DFT (r2SCAN) gives the W-C pair (W on Mo's site and interstitial C) in Mo in Im-3m (supercell with 108 lattice sites) (remark: not checked against measurements) a binding energy of the lowest-energy configuration found (positive = attractive) of 0.016 eV.

DFT (r2SCAN) predicts that the Ni-S pair (Ni on Cu's site and S on Cu's site) in Cu in Fm-3m (2.21 Å pair in a 108-site cell, parent sites 2.53 Å apart, 4 host atoms common to both first shells) (remark: this method missed its lab check on indium's pairs in Cu and Ag) has a binding energy (positive for attraction) of 0.124 eV.